1. SbNO (P32): PBEsol mean atomic volume 16.5 Å³ per atom
2. Zr6PtAg (Pm-3): HSE06 mean atomic volume 20.6 Å³ per atom
3. NbCo3 (Fmmm): LDA (remark: doubtful) mean atomic volume 11.5 Å³ per atom
4. AsOSc2 (R-3m, No. 166): PBEsol mean atomic volume 15.0 Å³ per atom
5. MgSe2Zn (P-4m2, No. 115), under 6 GPa pressure: SOGGA mean atomic volume 22.0 Å³ per atom
6. C3GeSi4 (Pmm2, No. 25), +2% (001) biaxial strain: PET-MAD-S 1.6 (machine-learned potential) mean atomic volume 12.7 Å³ per atom
7. O8Ta2W (Cm, No. 8): HISS mean atomic volume 13.6 Å³ per atom
8. Cd2SnGeAs4 (I-42m): MS1 mean atomic volume 26.9 Å³ per atom